Calculated properties

When tetragonal intermetallic Fe12Pt3Pd (I4/mmm, No. 139) is calculated with r2SCAN meta-GGA, the average DOS within approximately ±0.4 eV of the Fermi level is 0.846 states/eV per atom, the spin polarisation of the electronic states near the Fermi level is -70.36 % and the maximum site-projected spin moment is 3.019 Bohr magnetons. When orthorhombic intermetallic Ru2RhCo (Pmm2, No. 25) is calculated with vdW-DF-C09, the average DOS within approximately ±0.4 eV of the Fermi level is 1.209 states/eV per atom and the maximum site-projected spin moment is 1.021 Bohr magnetons.